First-principles data

MgScSe2I (I-4m2) (under an applied pressure of 1.5 GPa) was studied in LDA, where its computed E_g (direct) equals 1.749 eV. CsNaClI (R3m) was studied in SCAN, where its computed E_g (direct) equals 4.011 eV. Within GLLB-SC, GaAl3P2As2 (Pm) (-1% biaxial strain in the (001) plane) is found to have a computed E_g (direct) of 2.387 eV. Zr3SiO8 (Pmmm) (on the lattice of Zr3TiO8) was studied in LDA, where its computed E_g (direct) equals 1.327 eV.